Simulation summary

crystal	system	functional	remark	change in transition-state energy from the clean surface, with both energies relative to the gas [eV]
surface reaction SiHCl3* → SiHCl2* + Cl* over CoSi(100) (Co/Si termination) at an iPr-amd coverage of 1.3 per nm²	1.56 nm² cell, iPr-amd: N,N'-diisopropylacetamidinate	optB88-vdW//rev-vdW-DF2	the same calculation in rev-vdW-DF2 missed its lab check on clean surfaces' barriers; the saddle is mainly another motion than the bond's breaking; it binds differently on the clean surface; the clean surface's cell may differ in width	0.52
decomposition of surface-bound MoOCl4 to surface-bound MoOCl3 and Cl on Mo(110) with 14.3 coadsorbed Al atoms per nm²	lateral cell area: 1.12 nm²	rev-vdW-DF2	this method missed its lab check on clean surfaces' barriers; the clean surface's value is doubtful	2.08
the reaction Ni(dmap)2* → Ni(dmap)* + dmap* on Al/Ni-terminated NiAl(110) precovered with 1.8 dmap per nm²	1.64 nm² cell, dmap: 1-dimethylamino-2-propoxide	r2SCAN+rVV10//rev-vdW-DF2	the same calculation in rev-vdW-DF2 missed its lab check on clean surfaces' barriers; the layer rearranges into a higher form than its reference, and a lower one may exist; the search may have missed a lower arrangement of the layer; the clean surface was searched harder than the layer; DFT didn't follow the whole path; it binds differently on the clean surface; the clean surface's value is doubtful	1.12
the reaction AlH3(N(CH3)3)* → AlH2(N(CH3)3)* + H* on Al-terminated θ-CuAl2(001) precovered with 0.5 iPr-amd per nm²	1.83 nm² cell, iPr-amd: N,N'-diisopropylacetamidinate	r2SCAN+rVV10//rev-vdW-DF2	the same calculation in rev-vdW-DF2 missed its lab check on clean surfaces' barriers; the clean surface's cell may differ in width	0.20
reaction Ru(chd)(CO)3* → Ru(chd)(CO)2* + CO* on Al-terminated RuAl(100) precovered with 1.2 chd per nm²	1.61 nm² cell, chd: 1,3-cyclohexadiene	RPBE//rev-vdW-DF2	the saddle has no imaginary mode on a rigid slab; DFT didn't follow the whole path; it binds differently on the clean surface	0.80
the reaction Al(CH3)2Cl* → Al(CH3)2* + Cl* on Al/Ir-terminated IrAl(110) precovered with 9.8 F per nm²	1.02 nm² cell	r2SCAN+rVV10//rev-vdW-DF2	the same calculation in rev-vdW-DF2 missed its lab check on clean surfaces' barriers; the layer has a lower arrangement that the search missed; the saddle has no imaginary mode on a rigid slab; the surface itself rearranges; the layer rearranges into a higher form than its reference, and a lower one may exist; the search may have missed a lower arrangement of the layer; may include a further rebuilding of the surface; it binds differently on the clean surface; the clean surface's value is doubtful	-1.28
reaction CH3CH(CH3)OH* → CH3C(CH3)OH* + H* on Ru(0001) precovered with 1.3 DMBD per nm²	1.59 nm² cell, dmbd: 2,3-dimethylbutadiene	r2SCAN+rVV10//rev-vdW-DF2	the same calculation in rev-vdW-DF2 missed its lab check on clean surfaces' barriers; the clean surface's cell may differ in width	0.14
surface step Rh(acac)(CO)2* → Rh(CO)2* + acac* on the rhodium (111) surface predosed with 15.9 Zn per nm²	1.57 nm² cell, acac: acetylacetonate	rev-vdW-DF2	this method missed its lab check on clean surfaces' barriers; the saddle is mainly another motion than the bond's breaking; it binds differently on the clean surface	1.66
the reaction SiH3N(CH3)2* → SiH2N(CH3)2* + H* on Ni/Si-terminated NiSi(111) precovered with 6.9 Cl per nm²	1.16 nm² cell	rev-vdW-DF2	this method missed its lab check on clean surfaces' barriers; the surface itself rearranges; the layer rearranges into a higher form than its reference, and a lower one may exist; the clean surface's value is doubtful; it binds differently on the clean surface	1.38
Ni(CO)4(ads) → Ni(CO)3(ads) + CO(ads) on the Si-terminated (111) surface of NiSi2 at a N(CH3)2 precoverage of 2.6 nm⁻²	lateral cell area: 1.15 nm²	rev-vdW-DF2	this method missed its lab check on clean surfaces' barriers; it binds differently on the clean surface	0.34
reaction Sc(MeCp)3* → Sc(cyclo[C(CH2)CHCHCHCH])(MeCp)2* + H* on Al/Sc-terminated Al3Sc(111) precovered with 15.3 Al per nm²	lateral cell area: 2.03 nm²	optB88-vdW//rev-vdW-DF2	the same calculation in rev-vdW-DF2 missed its lab check on clean surfaces' barriers; the surface itself rearranges; it binds differently on the clean surface	-0.13
the reaction Si2H6* → 2 SiH3* on Si-terminated PtSi(011) (axes b < a < c) precovered with 17.7 Pt per nm²	1.58 nm² cell	rev-vdW-DF2	this method missed its lab check on clean surfaces' barriers; only an estimate, as no saddle converged; a reactant or product has no intact minimum; it binds differently on the clean surface	-0.46